Computed values

According to r²SCAN+D3(BJ), Mo2Se3Te (Imm2) ((010) in-plane biaxial strain of +3%, no out-of-plane cell relaxation) has an average nearest-neighbor distance of 2.581 Å, a shortest Se nearest-neighbour distance of 2.535 Å and a d_max from Se to its first coordination shell of 2.566 Å.
According to PBEsol, Be3In (P-6m2) (constrained to the Be3Al lattice) has an average nearest-neighbor distance of 2.227 Å and an average In-site bond length (12 nearest neighbors) of 2.664 Å.
According to PBE, PtPdSi2 (P21/m) (shear strain of +2.25% between the [010] and [001] directions) has an average nearest-neighbor distance of 2.444 Å, a shortest Pd nearest-neighbour distance of 2.443 Å and a d_max from Pd to its first coordination shell of 2.929 Å.
According to PBEsol, rock-salt tin(II) selenide (constrained to the PbSe lattice) has an average nearest-neighbor distance of 3.046 Å and an average Sn-site bond length (6 nearest neighbors) of 3.046 Å.
According to PBE, cadmium(II) sulfide (CdS) (P63mc) (constrained to the CdSe lattice) has an average nearest-neighbor distance of 2.675 Å and an average S-site bond length (4 nearest neighbors) of 2.679 Å.
According to PBE, MnFe2Ni9 (P-3m1) (+4.5% biaxial strain in the (0001) plane, other dimensions held) has an average nearest-neighbor distance of 2.536 Å, a shortest Fe nearest-neighbour distance of 2.536 Å and a d_max from Fe to its first coordination shell of 2.624 Å.
At the PBE+D3(BJ) level, cobalt diiodide (CoI2) (P4/mmm) (remark: not the ground state) shows an average nearest-neighbor distance of 2.581 Å, a cell parameter a of 5.162 Å and an average Co-site bond length (4 nearest neighbors) of 2.581 Å.
At the PBEsol level, indium(III) fluoride (InF3) (P-3m1) (constrained to the LuF3 lattice) (remark: doubtful) shows an average nearest-neighbor distance of 2.177 Å and an average In-site bond length (8 nearest neighbors) of 2.214 Å.